Simulation summary

CsCl-type CaCd, (110) slab | DFT (r2SCAN) | WF 3.17 eV
yttrium zirconium nitride Y3Zr2N4 [P-3m1, no. 164] | r²SCAN+rVV10 | E_f -1.80 eV per atom
GaAs/In0.1875Al0.25Ga0.5625As0.5P0.5 interface, strained to GaAs (001) | HSE06 + spin-orbit coupling | barrier height for electrons going from GaAs to In0.1875Al0.25Ga0.5625As0.5P0.5 0.325 eV | barrier height for holes going from GaAs to In0.1875Al0.25Ga0.5625As0.5P0.5 0.334 eV | theoretical band gap Eg of GaAs 1.30 eV | theoretical band gap Eg of In0.1875Al0.25Ga0.5625As0.5P0.5 1.96 eV
Ni2B(110) (I4/mcm) deposited on Al2O3(0001) (R-3c) | r²SCAN+rVV10 (remark: this method failed a lab check: work of separation) | ideal work of separation 1.77 J m-2
Cu(111) (Fm-3m) deposited on CaBr2(010) (Pnnm), coincidence cell 2 | r²SCAN+rVV10 (remark: this method failed a lab check: work of separation) | ideal work of separation 0.526 J m-2
R-3m KLaS2(10-14) on Fm-3m GeTe(100) | r²SCAN+rVV10 | ideal work of separation 0.607 J m-2 | d_min (film–substrate) 2.53 Å | interface dipole barrier -1.45 eV
Fm-3m GeTe(100) on P42/mnm TiO2(100) | r²SCAN+rVV10 with HSE06 band edges | barrier height for holes going from GeTe to TiO2 3.14 eV | barrier height for electrons going from TiO2 to GeTe 0.0514 eV
In0.125Al0.875N/Al0.3125Ga0.6875N interface, strained to In0.125Ga0.875N (0001) | HSE06 + spin-orbit coupling (remark: this method failed a lab check: barrier for holes) | barrier height for holes going from In0.125Al0.875N to Al0.3125Ga0.6875N -0.229 eV
BAs(001)/Rh2Ge interface | DFT (r2SCAN) | interfacial energy γ 0.753 J m-2
GaAs(110) (F-43m)/SiGe(110) (F-43m) interface | r²SCAN+rVV10 with HSE06 band edges | barrier height for holes going from GaAs to SiGe -0.273 eV | barrier height for electrons going from SiGe to GaAs 0.0247 eV
barium cadmium sulfide BaCdS2 [Pnma, no. 62] | HSE06 with spin-orbit coupling where it matters, averaged at 300 K, over all directions | direction-averaged hole mass from HSE06 0.92 mₑ
Im-3m W(110) on Fm-3m Pd(110) | r²SCAN+rVV10 | ideal work of separation 5.14 J m-2 | d_min (film–substrate) 2.54 Å | work function difference (W minus Pd) 0.0837 eV
YOI/GeI2 vdW heterojunction | r²SCAN+rVV10 | interlayer binding energy 10.1 meV Å⁻² | interlayer distance 3.81 Å | interfacial dipole step ΔV -0.0159 eV
GeTe(110) (Fm-3m) deposited on ZrO2(110) (Pca21) | r²SCAN+rVV10 | ideal work of separation 0.780 J m-2 | d_min (film–substrate) 1.88 Å | interface dipole barrier 1.18 eV
SrO(100) (Fm-3m)/AlInN2(110) (Pmc21) [wurtzite (10-10)] interface, coincidence cell 2 | r²SCAN+rVV10 with HSE06 band edges | barrier height for holes going from SrO to AlInN2 -1.14 eV | barrier height for electrons going from AlInN2 to SrO 1.12 eV
Au(111)/Mg-terminated cubic perovskite-type KMgF3(001) interface | r²SCAN+rVV10 (remark: this method failed a lab check: a work of adhesion's change between two substrates) | ideal work of separation 0.490 J m-2 | interfacial work of adhesion (bounded above by 2γ of the metal) 0.494 J m-2 | Young's contact angle 127 °